| compound | space group | system | functional | remark | result |
|---|---|---|---|---|---|
| aqueous conversion of [CrF2(OH)3(H2O)]²⁻ (octahedral, quartet) to [CrF2(OH)3]²⁻ (square pyramidal, quartet) | - | H₂O(l) used to balance the equation | LC-ωPBE-D3(BJ)/SMD//B3LYP-D4 with no outer waters | not checked against measurements | standard Gibbs energy change at 25 °C 12.7 kJ mol⁻¹ |
| gas-phase reaction SiH3OCH(CH2N(CH3)2)(CH3) → Hdmap + SiH2 | - | Hdmap: 1-dimethylamino-2-propanol | CCSD(T)//PBE0-D3(BJ) | not checked against measurements | heat of reaction, ΔH, at 298 K 312.0 kJ mol⁻¹ |
| Ti in place of one Ni atom 3.8 Å below the Ni-terminated δ-Ni2Si(100) surface | - | axes b < a < c | RPBE on rescaled rev-vdW-DF2 geometries | the same calculation in rev-vdW-DF2 missed its lab check on pure metals; the clean slab may be magnetic | reaction energy for substituting Ti for Ni, consuming solid Ti and forming ferromagnetic solid Ni 0.59 eV |
| coincidence interface of Si-terminated CoSi2(111) with Si-terminated 3C-SiC(111) | - | 9:13 heterointerface supercell, azimuthal angle 13.9°, misfit strain of 1.5% and 1.5% accommodated in SiC | DFT (r2SCAN) | not checked against measurements; an idealized interface | work of cleaving inside the CoSi2, leaving its interfacial layer attached 3.09 J/m² |
| am-HfO2 with a surface OH concentration of 6.7 per nm² | - | O atom (bonded to H and C, and to Hf of the surface; donating an H bond to O) of intact adsorbed hexafluoroacetylacetone (enol), at a coverage of 0.84/nm² | HSE06 ΔSCF on r2SCAN+rVV10 geometries | its lab check passed, but had no case like this; one small patch, and a learned potential made the glass; at best metastable, as a reacted form is lower; a bond of the surface opens | O 1s XPS peak position on a binding-energy scale zeroed at the adsorbate-free surface's vacuum level and calibrated with one measured line 538.18 eV; ΔBE(O 1s) vs. the substrate peak 3.83 eV |
| a-InGaZnO4 at a low density of 5.24 g/cm³ | - | O atom (neighbours Zn at 1.89 Å (which has 3 O), In at 2.11 Å (5 O), In at 2.17 Å (5 O); 2.7 Å from the defect) at an O vacancy (charge 0; the missing O was bonded to 2 Ga and 1 Zn; nearest metals Ga at 1.4 Å, Ga at 1.6 Å, Zn at 2.2 Å, Ga at 3.3 Å and In at 3.3 Å) | r2SCAN ΔSCF | not checked against measurements; a learned potential made the glass | O 1s BE shift vs. mean O BE of the defect-free film -0.21 eV |
| anatase TiO2(001) hydroxylated to 4.7 terminal OH per nm² | - | etch step *Ti + *OH + HF(g) + HF(g) → *Ti-F + HF(g) + H2O(g) (HF turning OH into H2O, with a second HF as the proton's relay), 1.28 nm² surface cell | HSE06-D3(BJ)//r2SCAN+rVV10 | not checked against measurements | E_a from the adsorbed state 0.50 eV; energy of the TS referenced to the separated reactants -0.70 eV |
| bulk NiCl2 | R-3m | etch reaction NiCl2(s) + 2 CH4(g) → Ni(CH3)2(g) + 2 HCl(g) | HSE06-D3(BJ)//r2SCAN+rVV10 | only r2SCAN+rVV10 has a lab check's verdict; another spin state is close in energy | overall reaction energy, normalised to the number of atoms removed 6.40 eV |